{"formula": "InGa5P2As4", "sg": "Cm", "case": "neutral Ga vacancy (site 4 of 5), 36-atom cell, from the pure elements", "xc": "optB88-vdW", "remark": "doubtful", "formation energy [eV]": 3.00}
{"formula": "Sc-Co-Ga compound Sc4Co3Ga", "sg": "P4/mmm", "case": "neutral cobalt vacancy defect (site 1 of 2), supercell size: 32 atoms, reference: pure elements", "xc": "DFT (PBEsol)", "formation energy [eV]": 1.08}
{"formula": "SnGe3Si6", "sg": "I-4m2", "case": "neutral Ge vacancy (site 1 of 2), 30-atom cell, from the pure elements", "xc": "DFT (r2SCAN)", "formation energy [eV]": 3.90}
{"formula": "yttrium iridium germanide (Y4Ir7Ge6)", "sg": "Im-3m", "case": "neutral yttrium-on-iridium antisite (4-fold site), supercell size: 34 atoms, reference: pure elements", "xc": "hybrid DFT (HSE06)", "remark": "doubtful: it includes the strain energy of another functional's geometry", "formation energy [eV]": 2.44}
{"formula": "barium lanthanum sulfide (BaLa2S4)", "sg": "Cmcm", "case": "neutral fluorine interstitial defect, supercell size: 28 atoms, reference: pure elements", "xc": "DFT (r2SCAN)", "formation energy [eV]": -2.14}
{"formula": "Mo3Se3I", "sg": "R-3", "case": "neutral molybdenum vacancy defect, supercell size: 28 atoms, reference: pure elements", "xc": "DFT (PBEsol)", "formation energy [eV]": 2.15}
{"formula": "La-Rh-Au-Ga compound La2Rh3AuGa4", "sg": "P-4m2", "case": "neutral gallium vacancy defect (site 1 of 3), supercell size: 30 atoms, reference: pure elements", "xc": "WC", "remark": "doubtful: it includes the strain energy of another functional's geometry", "formation energy [eV]": 1.42}
{"formula": "ordered K0.5Na0.5SrBr3", "sg": "R3", "case": "neutral bromine vacancy defect (site 1 of 2), supercell size: 30 atoms, reference: pure elements", "xc": "PET-OMat-S (machine-learned potential)", "formation energy [eV]": 3.88}
{"formula": "Mg-Pt-Pd compound Mg2PtPd3", "sg": "Cmmm", "case": "neutral boron interstitial defect, supercell size: 36 atoms, reference: pure elements", "xc": "r2SCAN+D3(BJ)-ATM", "remark": "doubtful: it includes the strain energy of another functional's geometry", "formation energy [eV]": 0.62}
{"formula": "ordered Hg0.875Zn0.125Te", "sg": "Amm2", "case": "neutral tellurium vacancy defect (site 4 of 5), supercell size: 32 atoms, reference: pure elements", "xc": "r2SCAN+D3(BJ)-ATM", "formation energy [eV]": 1.50}
{"formula": "Mg-Sc-Cu compound Mg2ScCu", "sg": "P4mm", "case": "neutral copper-on-magnesium antisite (12-fold site), supercell size: 32 atoms, reference: pure elements", "xc": "DFT (PBEsol)", "formation energy [eV]": 0.35}
{"formula": "TaWSe3Te", "sg": "Imm2", "case": "neutral tungsten vacancy defect, supercell size: 24 atoms, reference: pure elements", "xc": "DFT (LDA)", "remark": "doubtful: it includes the strain energy of another functional's geometry", "formation energy [eV]": 3.07}
{"formula": "Ti-Ni-Zn compound TiNi9Zn2", "sg": "P4/mmm", "case": "neutral nickel vacancy defect (site 3 of 4), supercell size: 48 atoms, reference: pure elements", "xc": "SevenNet-0 (machine-learned potential)", "formation energy [eV]": 1.07}
{"formula": "Pt-Ni-Al compound PtNi3Al4", "sg": "I4/mmm", "case": "neutral aluminum-on-platinum antisite, supercell size: 32 atoms, reference: pure elements", "xc": "hybrid DFT (HSE06)", "remark": "doubtful: it includes the strain energy of another functional's geometry", "formation energy [eV]": 2.74}
{"formula": "zirconium indium germanide (Zr4InGe)", "sg": "P4/mcc", "case": "neutral indium-on-zirconium antisite, supercell size: 24 atoms, reference: pure elements", "xc": "TM", "remark": "doubtful: it includes the strain energy of another functional's geometry", "formation energy [eV]": 0.80}
{"formula": "In2NAs", "sg": "P1", "case": "neutral In vacancy (site 6 of 6), 24-atom cell, from the pure elements", "xc": "DFT (PBEsol)", "remark": "doubtful: it includes the strain energy of another functional's geometry", "formation energy [eV]": 3.76}
{"formula": "Ba2HgPSb", "sg": "P-1", "case": "neutral Hg vacancy, 30-atom cell, from the pure elements", "xc": "r2SCAN+D4", "formation energy [eV]": 1.41}
{"formula": "SnGe4Si", "sg": "P1", "case": "neutral tin vacancy defect (next to 4 Ge), supercell size: 24 atoms, reference: pure elements", "xc": "DFT (r2SCAN)", "formation energy [eV]": 2.51}
{"formula": "Mo3ReS4Se4", "sg": "Imm2", "case": "neutral molybdenum vacancy defect (next to 3 S and 3 Se), supercell size: 24 atoms, reference: pure elements", "xc": "r2SCAN+rVV10", "formation energy [eV]": 5.55}
{"formula": "Mg-Y-Ag compound Mg6YAg4", "sg": "P-6m2", "case": "neutral silver vacancy defect (9-fold site), supercell size: 33 atoms, reference: pure elements", "xc": "GAM", "formation energy [eV]": 0.29}
{"formula": "Sr2Ag2ZrS5", "sg": "C2/m", "case": "neutral Ag vacancy, 30-atom cell, from the pure elements", "xc": "PET-OMat-S (machine-learned potential)", "formation energy [eV]": 0.46}
{"formula": "CsRbHgF6", "sg": "P3m1", "case": "neutral O interstitial, 27-atom cell, from the pure elements", "xc": "N12", "remark": "doubtful: it includes the strain energy of another functional's geometry", "formation energy [eV]": 1.86}
{"formula": "MgZn7SSe7", "sg": "Cm", "case": "neutral Cu interstitial, 32-atom cell, from the pure elements", "xc": "DFT (PBEsol)", "formation energy [eV]": 2.52}
{"formula": "YRhBC", "sg": "P4/nmm", "case": "neutral interstitial rhodium, supercell size: 32 atoms, reference: pure elements", "xc": "hybrid DFT (HSE06)", "remark": "doubtful: it includes the strain energy of another functional's geometry", "formation energy [eV]": 2.64}
{"formula": "Mg3CdZn3O7", "sg": "Cm", "case": "neutral O vacancy (site 4 of 7), 28-atom cell, from the pure elements", "xc": "vdW-DF2", "remark": "doubtful: it includes the strain energy of another functional's geometry", "formation energy [eV]": 3.16}
{"formula": "copper bismuth oxide (Cu7BiO12)", "sg": "Im-3", "case": "neutral carbon interstitial defect, supercell size: 40 atoms, reference: pure elements", "xc": "DFT (PBEsol)", "formation energy [eV]": -0.79}
{"formula": "Mg-Hf-Zr compound Mg3HfZr12", "sg": "P4/mmm", "case": "neutral interstitial hafnium, supercell size: 32 atoms, reference: pure elements", "xc": "MACE-MPA-0 (machine-learned potential)", "formation energy [eV]": 3.94}
{"formula": "barium gold zinc germanide (BaAuZn2Ge)", "sg": "I4mm", "case": "neutral barium vacancy defect, supercell size: 25 atoms, reference: pure elements", "xc": "DFT (r2SCAN)", "formation energy [eV]": 3.41}
{"formula": "In2Al5As6Sb", "sg": "Cm", "case": "neutral arsenic-on-aluminum antisite (site 2 of 5), supercell size: 42 atoms, reference: pure elements", "xc": "DFT (PBEsol)", "formation energy [eV]": 2.09}
{"formula": "Si4CGe3", "sg": "P-4m2", "case": "neutral germanium vacancy defect (site 1 of 2), supercell size: 64 atoms, reference: pure elements", "xc": "optPBE-vdW", "remark": "doubtful: it includes the strain energy of another functional's geometry", "formation energy [eV]": 1.18}
{"formula": "Sc4Rh3Cu", "sg": "P4/mmm", "case": "neutral Cu vacancy, 32-atom cell, from the pure elements", "xc": "PET-MAD-S 1.6 (machine-learned potential)", "formation energy [eV]": 1.21}
{"formula": "hafnium rhodium nickel boride (Hf3Rh3Ni2B)", "sg": "P-62m", "case": "neutral rhodium-on-hafnium antisite, supercell size: 27 atoms, reference: pure elements", "xc": "DFT (LDA)", "remark": "doubtful: it includes the strain energy of another functional's geometry", "formation energy [eV]": 1.93}